Computed values

monoclinic Na3LiC2O6 (Cm, monoclinic) by MACE-MPA-0+D3(BJ) (machine-learned potential) (remark: doubtful: the cell and its end members may not have kept one structure) → mixing enthalpy with respect to C2/m Na2CO3 and C2/m Li2CO3 29.04 meV atom⁻¹